Computed values

PBEsol predicts that Ge1 Ni1 Pt1 Si1 (Pm) has a unit-cell parameter a of 5.486 Å, a lattice parameter b of 3.475 Å, a lattice parameter c of 5.882 Å, a theoretical density of 10.50 g/cm^3, an average nearest-neighbor distance of 2.357 Å and a lattice parameter β (conventional cell) of 90.41 °.